Computed values

Compound, Symmetry, System, Functional, Cell volume per atom [Å3/atom]
orthorhombic CoPd2, Cmcm, ↑↑ spin arrangement, r2SCAN, 13.9
monoclinic MgBi2O4, C2/m, -, r²SCAN0+SOC, 14.4
trigonal Zr5SSe9, P3m1, under an applied pressure of 4.5 GPa, r²SCAN+rVV10, 23.0
rhombohedral PdNiF6, R-3, ↑↑ spin arrangement, PBEsol, 11.6